Simulation summary

Rh$_2$Y$_2$Zn in Immm | PET-MAD-S 1.6 (machine-learned potential) | E$_{form}$: -0.83 eV atom⁻¹
LaSTe$_2$, neutral missing Te atom (v$_\text{Te}$) in a sheet, 32-atom simulation cell | r²SCAN | height difference Δz between the highest and lowest atoms: 8.980 Å | average outward movement of the atoms coordinating the defect site: -0.050 Å | largest atomic shift in the host crystal: 0.074 Å
As$_2$S$_2$Se in P2$_1$/c, 2D form, 1-layer-thick film | rMGGAC | theoretical band-gap energy: 2.78 eV [lab value: bulk As2S2Se (amorphous): optical gap 1.79 eV (298 K, photon energy where absorption coefficient is about 8 cm-1, optical transmission)]
HfIr$_3$Y$_2$ in P4/mmm, neutral missing Ir atom (v$_\text{Ir}$) (12-fold site), 24-atom cell, chemical potentials of the pure elements | r2SCAN+SOC (remark: doubtful: it includes the strain energy of another functional's geometry) | formation energy: 1.43 eV
BiO$_8$SbY$_2$ in Cmmm, (010) surface, thickness t = 7.2 Å | r²SCAN | CBM depth below vacuum: 6.28 eV
BaMg3 in P63/mmc, (10-11) surface, 8.2 Å film | r²SCAN (remark: doubtful) | mean density of states in a window of roughly ±0.2 eV centred on E$_F$: 0.866 states/eV per atom
Mg2TeS in Cmmm | r²SCAN (remark: doubtful: the cell and its end members may not have kept one structure) | MgTe–MgS mixing energy (P42/mnm endmembers as reference): 24.32 meV/atom
Co$_3$Si in P6$_3$/mmc, Rh on the Co site (Rh$_\text{Co}$), 1 in every 18 substituted | r2SCAN+rVV10 | mean density of states in a window of roughly ±0.4 eV centred on E$_F$: 1.042 states/eV per atom
ScAu2Al in Fm-3m, neutral Au vacancy, 32-atom cell | HSE06 | mean density of states in a window of roughly ±0.4 eV centred on E$_F$: 0.370 states/eV per atom
SbSc$_2$Te in R$\bar{3}$m, Mo on the Sc site (Mo$_\text{Sc}$), 1 in every 14 substituted | r2SCAN+SOC (remark: doubtful: it includes the strain energy of another functional's geometry) | substitutional energy: 4.02 eV
PdNi in P3m1, (11-20) surface, 7.9 Å film | HSE06 (remark: doubtful: the run may have ended in a false, metastable or unconverged electronic or spin state) | mean density of states in a window of roughly ±0.2 eV centred on E$_F$: 0.291 states/eV per atom | spin polarization P close to the Fermi level: -0.98 % | maximum local spin moment: 1.280 μB
SnTa$_8$ in I4/mmm, (100) surface, thickness t = 14.7 Å | r2SCAN+SOC (remark: doubtful: it includes the strain energy of another functional's geometry) | specific surface energy: 3.11 J m⁻²
Nb$_3$S$_3$Se$_3$Ta in Pm | BEEF-vdW | mean density of states in a window of roughly ±0.4 eV centred on E$_F$: 0.475 states/eV per atom | Nb$_4$Se$_3$S$_3$–Ta$_4$Se$_3$S$_3$ mixing energy (Pm endmembers as reference): -4.602 meV/atom
BrNb$_2$Pt$_2$S$_7$ in Cm, short dopant–dopant distance | TPSS (remark: doubtful: it includes the strain energy of another functional's geometry) | defect pairing energy (negative when pairing is favourable): 0.961 eV
H$_6$IrMgNa in F$\bar{4}$3m, neutral missing H atom (v$_\text{H}$), 36-atom simulation cell | r²SCAN | cell spin magnetic moment: 1 μB | maximum local spin moment: 0.341 μB
Mn3GaVSe8 in R3m, neutral Ga-on-Se antisite (next to 3 Mn), 26-atom cell | PBEsol+DMFT | maximum long-time d-shell magnetic moment in the paramagnetic phase: 2.867 μB | maximum equal-time d-shell moment: 3.180 μB
Cd$_4$MgS$_3$Se$_2$ in P1, neutral missing Cd atom (v$_\text{Cd}$) (site 3 of 4), 30-atom cell, chemical potentials of the pure elements | MACE-MPA-0 (machine-learned potential) | formation energy: 2.52 eV
L12 Rh$_3$V, (311) surface, thickness t = 4.5 Å | PBEsol | specific surface energy: 2.86 J m⁻²
In2GeS in I-42d, (110) surface, 4.2 Å film | PBEsol | ionization energy: 5.05 eV
Rh$_2$Ru in I4/mmm | PBEsol | E$_{form}$: 0.00 eV atom⁻¹
CaZnIn in P-62m, (10-10) surface, 18.8 Å film | MACE-MPA-0 (machine-learned potential) | specific surface energy: 0.69 J m⁻²
AgAu in Pmma, (001) surface, thickness t = 15.0 Å | HSE06 (remark: doubtful: it includes the strain energy of another functional's geometry) | specific surface energy: 0.79 J m⁻²
C$_2$InSnTi$_4$ in P$\bar{6}$m2, (11$\bar{2}$0) surface, thickness t = 6.2 Å | r²SCAN | specific surface energy: 2.23 J m⁻²
corundum-type titanium sesquioxide in R$\bar{3}$c | GFN1-xTB (tight binding) | mean density of states in a window of roughly ±0.4 eV centred on E$_F$: 1.631 states/eV per atom